First-principles data

Within LDA on rescaled PBEsol geometries, the step along [1-10] on the (110) surface of WSi2 (C11b structure, unreconstructed, one layer high, from the vicinal (3 3 -2) surface with terraces 11.7 Å wide, second lowest-energy edge termination in PBEsol at midway chemical potentials, whose least coordinated atom is Si with 5 neighbours, stoichiometric) (remark: such dipoles came out smaller than the few measured ones) is found to have a step dipole moment per period (positive if it lowers the work function) of -0.219 D.